Calculated properties

With hybrid DFT (HSE06), we obtain for the point defect B_N in hexagonal BN (spin-polarized, total moment 0 μB at charge state 0 and 1 μB at charge state -1) (remark: such values missed their lab check) a lattice relaxation energy in charge state 0, starting from the relaxed structure of charge state -1 of 0.40 eV, a Huang-Rhys parameter for charge state 0, from the relaxed geometry of charge state -1 of 6.7, an effective phonon frequency ħΩ for charge state 0 in the 0/-1 configuration coordinate diagram of 47 meV, a lattice relaxation energy in charge state -1, starting from the relaxed structure of charge state 0 of 0.37 eV, a Huang-Rhys parameter for charge state -1, from the relaxed geometry of charge state 0 of 6.4 and an effective phonon frequency ħΩ for charge state -1 in the 0/-1 configuration coordinate diagram of 43 meV. With rev-vdW-DF2, we obtain for the reaction cyclo[CH2CH2CH2CHCH2CH2CHCH]* → cod* + H* on Al/Cu-terminated θ-CuAl2(101) (cod: 1,5-cyclooctadiene) (remark: not checked against measurements) a surface reaction energy ΔE, each adsorbate in its own cell of 0.62 eV. With HSE06 on r2SCAN geometries, we obtain for an O atom (bonded to 2 Ga and 2 Zn; 3.16 Å from the defect) at an O vacancy holding one H (charge +1; as H on metal; the missing O was bonded to 1 Ga and 3 Zn; nearest metals Zn at 1.9 Å, Zn at 1.9 Å, Ga at 2.4 Å, Zn at 3.0 Å and Ga at 3.4 Å) in a-In–Ga–Zn–O with cation ratio In:Ga:Zn = 1:3:2 (remark: such values missed their lab check; a learned potential made the glass) a C_Q (e²qQ/h) of ¹⁷O of -2.74 MHz. Calculations on the elementary step CH₂NH₂* → CH₂* + NH₂* over (Ni,Si)-terminated NiSi(010) indexed with b < a < c with r2SCAN+rVV10//rev-vdW-DF2 (remark: not checked against measurements) yield a surface reaction energy ΔE, each adsorbate in its own cell of -0.50 eV. With hybrid DFT (HSE06), we obtain for Ag on Ga's site in CuAu-I ordered InGaAs2 in P-4m2 (net spin 0 μB at charge 0 and 1 μB at charge -1) (remark: the spin is unsure; such values missed their lab check) a lattice relaxation energy in charge state 0, starting from the relaxed structure of charge state -1 of 0.05 eV, a Huang-Rhys parameter for charge state 0, from the relaxed geometry of charge state -1 of 3.4, an effective phonon frequency ħΩ for charge state 0 in the 0/-1 configuration coordinate diagram of 11 meV, a lattice relaxation energy in charge state -1, starting from the relaxed structure of charge state 0 of 0.05 eV, a Huang-Rhys parameter for charge state -1, from the relaxed geometry of charge state 0 of 3.6 and an effective phonon frequency ħΩ for charge state -1 in the 0/-1 configuration coordinate diagram of 12 meV. With LAK with a full core hole on r2SCAN geometries, we obtain for an O atom (neighbours Ga at 1.83 Å (which has 4 O), In at 2.12 Å (4 O), In at 2.13 Å (4 O); 2.69 Å from the defect) at an O vacancy (charge 0; the missing O was bonded to 3 In; nearest metals In at 1.4 Å, In at 2.1 Å, In at 2.2 Å, Ga at 3.1 Å and Zn at 3.3 Å) in amorphous In-Ga-Zn oxide (In:Ga:Zn = 2:3:1) (1 eV broadening, energy scale calibrated to ZnO's measured peak) (remark: such values missed their lab check; a learned potential made the glass) an oxygen K-edge XAS onset (0.25 Mb cross-section threshold) of 531.17 eV, a center of gravity of the O K-edge absorption from 528 to 548 eV of 538.31 eV, a photon energy of the 1st of 4 absorption maxima at the oxygen K edge of 531.9 eV, an O K-edge absorption peak energy (2nd of 4 peaks) of 534.6 eV, an E_peak (O K-edge absorption, peak 3 of 4) of 536.2 eV and an energy of the 4th of 4 peaks in the oxygen K-edge X-ray absorption spectrum of 543.8 eV. Calculations on the point defect S_P in GaAl₃P₄ in #215 (ordered alloy) with HSE06 + a hydrogenic model with r2SCAN's band mass (remark: this method missed its lab check) yield an ε(+1/0) − Ev of 2.16 eV and an Ec − ε(+1/0) of 0.15 eV. Calculations on a single gallium atom on the (100) face of palladium with DFT (PBEsol) (remark: the same calculation in r2SCAN+rVV10 missed its lab check on metal adatoms) yield an adatom binding energy relative to the free atom (negative = bound) of -5.065 eV. Calculations on gaseous LaBr2(NH2) (name: amidodibromolanthanum) with binary-encounter-Bethe (BEB) theory on G0W0 levels//ωB97X-D3(BJ) (remark: not checked against measurements) yield a total EI cross section (10 eV) of 0.0271 Å², a total EI cross section (12 eV) of 1.72 Å², a total EI cross section (15 eV) of 4.97 Å², a total EI cross section (20 eV) of 9.16 Å², a total EI cross section (30 eV) of 14.0 Å² and a total EI cross section (50 eV) of 17.4 Å². With LC-ωPBE-D3(BJ)/SMD//B3LYP-D4, we obtain for the aqueous cleavage of the Si-Si bond of SiH2(SiH3)-SiH3 (a cluster model of silicon) by HF2⁻ (4 further explicit waters, etchant at 1 mol/L, associative path) (remark: this method missed its lab check; the change with temperature is unreliable) a log10 of the reaction rate per bond in 1/s from the Eyring equation at 80 °C with 1 M etchant of -5.8. Calculations on the band of the skeletal bend at CH bonded to two C and Ru (mixed with the antisymmetric Ru-C stretch of CH bonded to two C and Ru; one mode per cell) at the reacting site after the step O-H* + Ru(EtCp)(dmpd) → O-Ru(EtCp)* + Hdmpd (dmpd = 2,4-dimethylpentadienyl) on hydroxylated (1̄11) face of monoclinic-phase HfO₂ with singly coordinated OH at 2.3 nm⁻² and bridging OH at 2.3 nm⁻² (1.3 nm² supercell) with r2SCAN+rVV10 (remark: such values missed their lab check in r2SCAN+rVV10; the product may have lower forms) yield a harmonic frequency of 588 cm^-1 and a harmonic vibrational frequency upon H-to-D isotopic substitution of 519 cm^-1. Calculations on a surface O atom (bonded to H and 2 La, and to Si of the adsorbate; donating an H bond to O; 0.2 Å above the adsorbate-free surface's top heavy atom) beside the adsorbed product of the step O-H* + Si2Cl6 → O-Si(SiCl3)Cl2* + HCl (SiCl3 = trichlorosilyl) on hydroxylated hexagonal La2O3(0001), with 10.0 OH per nm² (coverage 0.83 per nm²) with HSE06 ΔSCF on r2SCAN+rVV10 geometries (remark: its lab check passed, but had no case like this; one of several forms of this termination; the surface is metastable, as it has a lower form; the product may have lower forms; a little less sure, as it converged slowly) yield an O 1s core ionization energy (relative to the vacuum level of the surface with no adsorbate, calibrated using one experimental peak) of 535.32 eV. With r2SCAN on HSE06 geometries, we obtain for C_O–Si_Zr in monoclinic ZrO₂ in #14 (charge +3, spin 1/2, on the O site with 3 Zr at a mean 2.09 Å, about C1 symmetry, nucleus: Zr with 7 O at 2.05 to 2.46 Å, 3.21 Å from the atom with the most spin) a ⁹¹Zr quadrupole coupling constant CQ of -36.5 MHz and a ∫(ρ↑ − ρ↓) dV over the atom's Voronoi cell of 0.016 electrons. With r2SCAN on HSE06 geometries, we obtain for interstitial Si in 3C-SiC in F-43m (3C polytype, charge +3, spin 1/2, about C3v symmetry, nucleus: Si with 4 C at 1.81 to 2.00 Å and 1 Si at 2.38 Å, 2.38 Å from the atom with the most spin, mean of 3 alike) (remark: the cell is far too small for this state) a ∫(ρ↑ − ρ↓) dV over the atom's Voronoi cell of 0.014 electrons. Calculations on the elementary step AlH(CH₃)Cl* + * → AlHCl* + CH₃* on Al-terminated NiAl(100) with rev-vdW-DF2 yield an aluminum-carbon distance in the activated complex (bond being broken) of 2.54 Å, an imaginary frequency of the transition state (magnitude, rigid slab) of 79 cm^-1, a total net Bader charge of the adsorbed species in the TS geometry of -1.25 e and a ZPE(TS) − ZPE(reactant state) of -0.03 eV. With r2SCAN ΔSCF on r2SCAN+rVV10 geometries, we obtain for a C atom (bonded to H, N and C; one of 2 alike) of intact adsorbed pyridine on bare α-Al2O3(1-102) (coverage 0.82 per nm²) (remark: less sure, as electrons probably drifted into a level that the hole pulls down) a C 1s core ionization energy (relative to the vacuum level of the surface with no adsorbate, calibrated using one experimental peak) of 291.61 eV. Calculations on interstitial H near the interface of HfSiO4 on Si(001) (0.6 Å into the Si from interface 1, the upper (001) face of Si against HfSiO4, bonded to 1 O at charge +1, bonded to 2 Hf at charge -1) with HISS (remark: one site in one model; its depth differs with its charge; the same calculation in HSE06 missed its lab check) yield an effective correlation energy U_eff at charge state 0 of -1.80 eV. With PBEsol ΔSCF on HSE06 geometries, we obtain for an O atom (bonded to 2 Si at 1.62 to 1.68 Å with an angle of 161°; 3.4 Å from the defect's centre; 1.8 Å into the amorphous SiO2 from the interface) at a Ge dangling bond (backed by two Ge and one Si) (charge -1; 0.1 Å into the Si0.25Ge0.75 from the interface) in a stack of SiO₂ on fully relaxed (001) Si₀.₂₅Ge₀.₇₅ (remark: atoms' shifts narrowly missed their lab check; one small model of the interface; the alloy is an ordered stand-in) an O 1s chemical shift relative to the same atom in the absence of the defect of -0.65 eV, an O 1s initial-state shift referenced to the same atom without the defect of -0.60 eV and a core-hole screening contribution to the O 1s shift with respect to the same atom in the absence of the defect of -0.05 eV. Calculations on the second transition state in the aqueous cleavage of the Si-O bond of Si(OH)3-OSi(OSiH3)3 (a cluster model of SiO2) by H3PO4 (3 further explicit waters, etchant at 1 mol/L, associative path; at this point: H transfer) with ωB97M-V/SMD//B3LYP-D4 yield a Wiberg bond order between the central Si and the leaving O of 0.43, an intrinsic atomic orbital (IAO) charge on the Si center of 1.87 e and a charge of the departing O atom in the intrinsic atomic orbital basis of -0.91 e. With LAK, we obtain for La on Hf's site in a stack of monoclinic HfO₂(010) between TiN(001) electrodes with 3.7 more O per nm² (interface 1, m-HfO₂ side, 5.9 Å from the electrode's surface plane, site bonded to 7 O, 9.4×10¹³ /cm²) (remark: one site in one model; not checked against measurements) an E^f(EF = EF,electrode) with μ_La from dhcp La and μ_Hf from hcp Hf of 1.99 eV. With r2SCAN+rVV10, we obtain for a single He atom on suspended single-layer h-BN containing a double vacancy (at the penetration transition state) a calculated Eg at Γ (70-atom periodic sheet) of 2.39 eV. Calculations on a single Se atom with free-standing divacancy-containing graphene with HSE06-D3(BJ) on r2SCAN+rVV10 geometries (remark: r2SCAN+rVV10 missed the one such barrier measured; bonds of the sheet break open; only between two bound sites, not for getting free; partly strain, at r2SCAN+rVV10's lattice constant) yield a barrier height for translocation through the sheet starting from where it lands of 0.10 eV. With r2SCAN on r2SCAN+rVV10 geometries, we obtain for one Ne atom in TiSi₂O₆ in non-crystalline form (remark: not checked against measurements; a learned potential made the glass) a median permeation barrier over 5 cells (highest point on the lowest-barrier path through the glass, relative to the free gas) of 0.47 eV. With PBE0-D3(BJ)/SMD//B3LYP-D4, we obtain for the aqueous oxidation of the Ge-Si bond of GeH(OH)2-SiH3 (a cluster model of SiGe) by H2O2 (3 further explicit waters, etchant at 1 mol/L, multistep oxidation) (remark: this method missed its lab check; ωB97M-V's barriers for Ge and SiGe are far above those from measured etch rates) a Gibbs free energy of activation ΔG‡ at 25 °C for the greatest climb from the reactants or any previously reached minimum of 76.1 kJ/mol and a log10 of the reaction rate per bond in 1/s from the Eyring equation at 25 °C with 1 M etchant of -0.5.